## O-deficient Si-doped monoclinic HfO2 (P21/c), 6.25% of cations replaced by Si and 3.12% of O sites vacant without charge compensation, 0 GPa, Hf30Si2O62 quasirandom supercell, single configuration
r2SCAN+rVV10 results
mean BEC of Si: 2.56 e
mean BEC of Hf: 5.11 e
mean BEC of O: -2.56 e

## extra Mg atom in organosilicate low-k glass (SiCOH) with one methyl group bonded to each Si, charge state q = +2, electron chemical potential at midgap, average over the cells' most stable sites
HSE06 on r2SCAN geometries results
remark: not checked against measurements; the glass is a bond-switching model
insertion energy relative to an isolated Mg atom: -0.89 eV

## face-centered cubic Ag, substitutional Re impurity (Re_Ag)
DFT (PBEsol) results
remark: a doubtful electronic state; this method missed its lab check
change in defect formation energy at -1.5% volumetric strain under hydrostatic deformation: -27 meV
change in defect formation energy at +1.5% volumetric strain under hydrostatic deformation: 29 meV
formation energy shift under -2% in-plane biaxial strain on (111): -28 meV
formation energy shift under +2% in-plane biaxial strain on (111): 68 meV
formation energy change ΔE_form (uniaxial stress ∥ [100], -1% strain): -4 meV
formation energy change ΔE_form (uniaxial stress ∥ [100], +1% strain): 2 meV

## bcc Mo Σ5 (310)[001] symmetrical tilt grain boundary with Zn impurity, Mo substitutional site, 2.1 Å off the boundary plane, 1 solute/0.78 nm²
DFT (r2SCAN) results
remark: this method missed its lab check
dopant or impurity segregation energy, bulk Mo substitutional site as zero (negative if trapped): -0.19 eV